Calculated properties

According to rev-vdW-DF2, HCOO adsorbed on the Ru(0001) surface with 1.3 preadsorbed EtCp ligands per nm² (surface cell area 1.59 nm²) has a sum of net atomic Bader charges over the adsorbate of -0.64 e, a work-function difference between the surface with and without the adsorbate of -0.14 eV and a highest harmonic vibrational frequency of the adsorbate of 2926 cm^-1.